DFT results

Ta2MoZn (Fm-3m, cubic) was studied in GGA-PBE (remark: without LO-TO splitting), where its highest zone-center phonon frequency equals 201 cm-1.